{"compound": "gas-phase reaction AsH2Cl → AsH2 + Cl", "method": "PBE0-D3(BJ)", "As-Cl distance to the leaving ligand in the reactant [Å]": 2.188, "total Wiberg-Mayer bond order to the leaving ligand": 0.91, "relaxed force constant of the bond that breaks [N/m]": 233, "Bader charge on the leaving ligand in the reactant [e]": -0.50, "electronic dissociation energy to unrelaxed fragments [kJ/mol]": 319}